Calculated properties

At the HSE06 level, monoclinic CdZn3Se3Te in Cm shows a theoretical band gap of 1.29 eV.

According to OFR2, rhombohedral BaPdZn2 in R-3m (+3.6% biaxial strain in the (0001) plane, other dimensions held) has a density of states within about 0.2 eV of the Fermi level of 0.559 states/eV per atom, a mean Fermi velocity of 5.206 10⁵ m/s, an energy relative to the unstrained cell of 28.21 meV/atom and a mean in-plane stress, positive in tension of 5.124 GPa.